Calculated properties

AlGaP2 [Pmn21]
functional: MACE-MPA-0 (machine-learned potential)
energy of mixing from AlP and GaP in the P42/mnm structure: 1.723 meV/atom